Ti3GeO8 [P-4m2] was studied in r2SCAN meta-GGA, where its incompressibility equals 201 GPa.
Ba40MoCBi15O15(011) [Cm, #8] was studied in r2SCAN+rVV10, where its surface energy σ equals 0.5 J/m^2.
Within r2SCAN meta-GGA, PtGaGe(331) [F-43m, #216] is found to have a surface energy σ of 1.0 J/m^2.
Within HSE06 hybrid DFT, zinc diselenite (ZnSe2O5) [Pbcn, #60] is found to have a calculated band gap of 4.4 eV.